| Crystal | Symmetry | Functional | Result |
|---|---|---|---|
| Sc₆CoZn₅ | Cmmm | r2SCAN meta-GGA | largest spin moment within a sphere 1.49 μB |
| CuSeF₆ | P1̄ | HSE06 hybrid DFT | sizes of the largest moments within atomic spheres (Cu) 0.83 μB |